Task: estimate the r2SCAN meta-GGA result for LaAgSi2 (space group Cmcm).
Answer: smallest silicon–silicon separation d_min 2.34 angstrom, Ag–Si nearest-neighbor distance 2.61 angstrom and La–Si nearest-neighbor distance 3.17 angstrom

Q: What does r2SCAN meta-GGA give for Hf2FeIn (space group P4/mmm)?
A: The μ_Hf is -0.26 μ_B, the μ_Fe is 1.88 μ_B and the μ_In is 0.03 μ_B.

Task: estimate the HSE06 hybrid DFT result for Gd8Sn3O8 (space group C2/m).
Answer: theoretical band gap 0.00 eV

Q: What does r2SCAN meta-GGA give for ScTaCo2Sb2 (space group Pmn21)?
A: The me*[001] is 1.1 mₑ, the conduction-band effective mass along a is 1.6 mₑ and the effective electron mass in the b direction is 2.0 mₑ.

Q: What does r2SCAN meta-GGA give for Sc4RhPd2Ag (space group R-3m)?
A: The CIE 1976 lightness is 73, the a* is -3, the color parameter b* is 24 and the CIELAB chroma C* is 25.

Task: estimate the r²SCAN+rVV10 result for Sn3AsSe2 (space group I4/mmm).
Answer: ρ × λ (worst axis) 62.4 ×10⁻¹⁶ Ω m²

Q: What does r2SCAN meta-GGA give for MnRh7 (space group Fm-3m)?
A: The ΔHf is -0.13 eV/atom.

Task: estimate the r2SCAN meta-GGA result for SrPtUO6 (space group P-31c).
Answer: basal-plane hole effective mass 2.0 mₑ and hole effective mass along c 2.2 mₑ